Calculated properties

At the r2SCAN ΔSCF on r2SCAN+rVV10 geometries level, a C atom (in C4H8O; bonded to 3 H and C) of reacted butanal (inserted into a surface Si-O bond) on a-SiO2 (4.1 F/nm²) (adsorbed at a surface density of 0.69 × 10¹⁴ per cm²) (remark: not checked against measurements; one small patch, and a learned potential made the glass; the surface is metastable, as it has a lower form; other products may be lower) shows a core-level C 1s binding-energy shift (relative to C bonded to 3 H and C in gaseous butanal) of -0.27 eV, an initial-state part of the C 1s shift (relative to C bonded to 3 H and C in gaseous butanal) of 0.31 eV and a final-state (screening) part of the C 1s shift (relative to C bonded to 3 H and C in gaseous butanal) of -0.58 eV.